Calculations on the reaction O-H* + Zr(NMe2)4 → O-Zr(NMe2)3* + HNMe2 (first ligand exchange) on hydroxylated β-Ga2O3(010) surface (5.8 terminal OH nm⁻², 5.8 bridging OH nm⁻²) (1.37 nm² simulation cell) with ωB97M-V//r²SCAN+rVV10 (remark: r2SCAN+rVV10 missed its lab check on barriers; a barrierless path may exist; a surface atom is also pulled from its site; other bonds change too; the path ends above the lowest product, and the step's own rise may be far lower) yield an energetic span of the reaction path, desorption included (largest rise from any state to a later one) of 1.00 eV. With harmonic transition-state theory on RPBE//rev-vdW-DF2, we obtain for the surface reaction SiH3SiH2(a) → SiH3(a) + SiH2(a) on NiSi(010) terminated by both Ni and Si atoms (cell with b < a < c) (remark: further bonds break past the saddle) a decadic logarithm of the forward rate coefficient in s⁻¹ at 200 °C of 10.0, a decadic logarithm of the forward rate coefficient in s⁻¹ at 300 °C of 10.5 and a decadic logarithm of the forward rate coefficient in s⁻¹ at 400 °C of 10.9. Calculations on the first transition state in the aqueous oxidation of the Si-Si bond of Si(OH)2-Si on an edge of a ten-atom cage cut from silicon and capped with H, as on a (100) face (a cluster model of silicon) by H2O2 with HF (3 further explicit waters, etchant at 1 mol/L, its parts already together, multistep oxidation; at this point: Si-O forms and H transfer) with ωB97M-V/SMD//B3LYP-D4 yield a Si(central)–Si(leaving) Wiberg index of 0.89, an IAO partial charge of the central Si of 1.08 e, an IAO charge on the leaving Si of -0.03 e and a forming-bond Si–O Wiberg index of 0.35. Calculations on NiCp(NO) adsorbed on Si-terminated NiSi2(111) precovered with 7.8 Cl per nm² (periodic surface cell of 1.15 square nanometres) with rev-vdW-DF2 (remark: an adsorbed state may be short-lived) yield a longest intra-adsorbate Ni-C bond length of 2.11 Å, a carbon–carbon bond length in the adsorbate of 1.43 Å, a Ni–N bond distance in the adsorbate of 1.61 Å and a N–O bond distance in the adsorbate of 1.17 Å. Calculations on the encounter complex in the gas-phase protolytic reaction of In(CH3)(OH)2 with H2O yielding In(OH)3 and CH4 (in the singlet electronic state) with ωB97X-D3(BJ) yield a H–C distance (bond formed in the reaction) of 4.09 Å and a Mayer bond order (MBO) of the H–C bond created during the reaction of 0.00. With HSE06-D3(BJ)//r²SCAN+rVV10, we obtain for the reaction O-H* + O-SiH2Me* → (O)2SiHMe* + H2 (later ligand exchange; following O-H* + SiH3Me → O-SiH2Me* + H2; the grafted Si is bonded to one O of the surface) on amorphous SiO2 with 4.1 OH groups per square nanometer (1.45 nm² simulation cell) (remark: not checked against measurements; one patch of a glass that a learned potential made) an energy change of reaction, final state = separated products of -0.58 eV, a reaction energy, final state = products on the surface before desorption of -0.65 eV and an E_des of the gaseous product of 0.07 eV. Calculations on a shorted metal-ferroelectric-metal structure of Pca2_1 ZrO2(001) with W(110) as top and bottom electrodes (8 cation planes thick, bcc W strained to fit the film, abrupt single-domain model, polarization counted from cubic fluorite, with 1/2 F added for each outermost cation at its top interface) with RPBE on r²SCAN+rVV10 geometries (remark: not checked against measurements) yield a difference in electron barrier height averaged over both contacts (upward minus downward polarisation) of 0.07 eV and an energy difference between polarization states (up minus down) of -0.02 J/m2. With HSE06 (relaxed in HSE06) + transition-state theory with r²SCAN prefactors, we obtain for an O vacancy in amorphous Ga-Zn oxide (Ga:Zn = 1:1) (162-atom sample no. 4) (remark: a learned potential made the glass; not checked against measurements; corrected for the glass's own relaxation) a log10 of the defect diffusion coefficient in cm²/s at 100 °C, with the Fermi level at the CBM and trapping at charge 0 of -28.1, a log10 of the defect diffusion coefficient in cm²/s at 200 °C, with the Fermi level at the CBM and trapping at charge 0 of -22.0, a log10 of the defect diffusion coefficient in cm²/s at 300 °C, with the Fermi level at the CBM and trapping at charge 0 of -18.0 and a log10 of the defect diffusion coefficient in cm²/s at 400 °C, with the Fermi level at the CBM and trapping at charge 0 of -15.3. Calculations on an O atom (neighbours In at 2.08 Å (which has 6 O), In at 2.08 Å (6 O), In at 2.15 Å (6 O); 3.44 Å from the defect) at an O vacancy holding one H (charge +1; as H on metal; the missing O was bonded to 3 In; nearest metals In at 2.0 Å, In at 2.3 Å, In at 3.4 Å, In at 3.6 Å and In at 3.8 Å) in amorphous In-Zn-O with In:Zn = 2:1 with LAK ΔSCF on r²SCAN geometries (remark: not checked against measurements; a learned potential made the glass; without the cell's charged background, about 0.2 eV higher per unit of positive charge) yield an O 1s XPS binding energy shift vs. the mean over O atoms in the defect-free film of -0.44 eV. Calculations on layered hexagonal AlN alloyed with Mg and Zr (16.7% and 16.7% of the cation sublattice, respectively), flat layers imposed (0% biaxial strain relative to the wurtzite phase's (0001) plane, one Al32Mg8Zr8N48 SQS cell) with r2SCAN (remark: not checked against measurements) yield a unit-cell edge length a of 3.247 Å and a lattice parameter c of 4.561 Å. Calculations on gaseous PHBr2 (name: dibromophosphine) with binary-encounter-Bethe (BEB) theory on G0W0 levels//ωB97X-D3(BJ) (remark: this method missed its lab check) yield a maximum total electron-impact ionization cross section of 12.7 Å². Calculations on the gas-phase ion-pair formation e⁻ + Pt(MeCp)HMe2 → Pt(MeCp)Me2⁺ + H⁻ + e⁻ with B2GP-PLYP-D3(BJ)//ωB97X-D3(BJ) (remark: not checked against measurements) yield a thermodynamic threshold energy at 0 K of 8.89 eV. With r2SCAN, we obtain for Ta diffusing by the vacancy mechanism in RuTi intermetallic [Pm-3m, No. 221] (substituting for Ti, as a complex with a vacant Ti site) a Bader charge on Ta at the saddle point of 1.18 e, a magnetic moment of Ta at the transition state of 0 μ_B, a defect relaxation volume in the saddle-point configuration of 1.7 Å³ and a d_min(Ta-Ru) at the TS of 2.41 Å. Calculations on the point defect Rh_Hf in HfZrO4 (HZO) [P21, No. 4] (alloy with ordered site occupancies) with DD-RSH-CAM (remark: not converged with the cell's size; less sure for a partly filled d or f shell; the carriers may be the host's own; a charge may not be stable) yield a transition level ε(3+/2+) measured from the VBM of 0.49 eV and a transition level ε(3+/2+) measured down from the CBM of 6.23 eV. Calculations on TaAl3 (tantalum trialuminide) [I4/mmm, No. 139] (TiAl3-type (D022) structure, pulled in tension along [100] under a constant hydrostatic pressure of 8 GPa, other stresses allowed to relax, with stress and strain zeroed at the pressurized state) with r2SCAN (remark: past the first instability in r2SCAN) yield a transverse strain along [010] at 13.8% tensile strain of -5.8 %, a transverse strain along [010] at 14.5% tensile strain of -6.3 %, a transverse strain along [010] at 15% tensile strain of -7.0 %, a transverse strain along [010] at 15.3% tensile strain of -7.4 %, a transverse strain along [010] at 15.6% tensile strain of -7.8 % and a transverse strain along [010] at 16.2% tensile strain of -18.0 %. Calculations on a C atom (bonded to 4 C) of intact adsorbed dicobalt hexacarbonyl tert-butylacetylene on uncovered (111) face of copper (adsorption density 0.67 nm⁻²) with r²SCAN on r²SCAN+rVV10 geometries (remark: partly dissociated, with a bond stretched by over 18%) yield a ground-state partial charge on C from Bader analysis of 0.08 e, an atoms-in-molecules (AIM) charge on C with the core vacancy present and its charge counted of -0.94 e and a Bader electrons gained by the adsorbate upon core-hole creation (overestimates the charge transfer) of 0.72. Calculations on the (V_N + Be_Al) complex in 2H-aluminum nitride (charge -1, spin 1/2, about Cs symmetry, nucleus: N with 4 Al at 1.88 to 1.90 Å, 1.9 Å from the atom with the most spin) with HSE06 yield a net p-electron spin within the atom's projector augmented-wave sphere of 0.018 electrons. Calculations on Ca on Ga's site next to P on N's site in wurtzite GaN [P63mc] (net spin 0 μB at charge +3 and 1 μB at charge +2, in a metastable form at charge +3) with HISS (remark: it has rearranged away from the named sites; one charge is never the lowest (negative U); the same atoms are lower as another defect; such values missed their lab check) yield a full width at half maximum of the emission band at 0 K for electron capture at charge +3 of 0.42 eV. Calculations on an In atom (bonded to 5 O; 3.28 Å from the defect) at an O vacancy (charge +2; the missing O was bonded to 2 In, 1 Ga and 1 Zn; nearest metals Ga at 1.6 Å, Zn at 1.9 Å, In at 2.5 Å, In at 2.7 Å and In at 3.3 Å) in In-Ga-Zn oxide (amorphous, 2:1:2 metal atomic ratio) with r2SCAN (remark: such values missed their lab check, which had only other elements; a learned potential made the glass; includes a lasting rearrangement of the glass) yield a ¹¹⁵In C_Q of 106 MHz and a ηQ of 0.72. With r2SCAN, we obtain for an As vacancy near the interface of Al2O3 on As-terminated GaAs(001) (3.6 Å into the GaAs from interface 1, the upper As-terminated (001) face of GaAs against Al2O3, at a site bonded to 4 Ga) (remark: one site in one model; one charge is only metastable; the defect moves or rebonds away from this site; not converged with the cell's size; the same calculation in HSE06 missed its lab check) a -1/-2 CTL relative to the GaAs VBM of 0.90 eV. Calculations on an O atom (neighbours Ga at 1.79 Å (which has 3 O), Zn at 1.92 Å (4 O), In at 2.22 Å (6 O); 2.28 Å from the defect) at an O vacancy holding one H (charge +1; as H on metal; the missing O was bonded to 1 In, 1 Ga and 1 Zn; nearest metals Ga at 1.9 Å, In at 2.1 Å, Zn at 2.2 Å, Ga at 3.5 Å and Zn at 3.6 Å) in amorphous In-Ga-Zn oxide (In:Ga:Zn = 1:4:1) with r2SCAN (remark: not checked against measurements; a learned potential made the glass; without the cell's charged background, about 0.2 eV higher per unit of positive charge; with the core hole its sign may differ) yield an O 1s binding energy shift in the initial-state approximation, relative to the O mean in the pristine film of -0.34 eV and a ΔEB(O 1s, initial state) with respect to the same site in the defect-free cell of 0.77 eV. With r²SCAN on r²SCAN+rVV10 geometries, we obtain for an N atom (bonded to H, N and C; donating an H bond to O) of intact adsorbed benzotriazole on pristine (101) facet of anatase TiO2 (adsorption density 0.86 nm⁻²) a ground-state partial charge on N from Bader analysis of -0.87 e, an atoms-in-molecules (AIM) charge on N with the core vacancy present and its charge counted of -0.93 e and a Bader electrons gained by the adsorbate upon core-hole creation (overestimates the charge transfer) of 0.13. Calculations on a Co atom (in C5H5Co; bonded to 5 C, and to 2 O of the surface) of the adsorbed product of the step O-H* + CoCp2 → O-Co(C5H5)* + CpH on hydroxylated (-111) surface of monoclinic HfO2 with 2.3 terminal and 2.3 bridging OH groups per nm² (adsorption density 0.76 nm⁻²) with HSE06 ΔSCF on r²SCAN+rVV10 geometries (remark: its lab check passed, but had no case like this; its calibration, in a metal, may not carry over; the product may have lower forms; less sure, as electrons probably drifted into a level that the hole pulls down; about the mean of a spin-split line; less sure for a transition metal in a compound) yield a Co 2p3/2 core-level binding energy (CLBE, from the surface's pre-adsorption vacuum level, aligned to one measured peak) of 785.34 eV. Calculations on a C atom (in CO; bonded to O, and to Al of the surface; one of 2 alike) of the adsorbed product of the step W(CO)5* → W(CO)4* + CO* (earlier: W(CO)6 dissociates at its bond to CO) on uncovered (111) face of aluminum (adsorption density 0.91 nm⁻²) with r²SCAN+rVV10 (remark: the product may have lower forms) yield a length of the C–O bond of 1.14 Å, an adsorbate–substrate bond distance d(C–Al) of 2.01 Å and a height h above the top non-H atom of the adsorbate-free slab of 2.0 Å.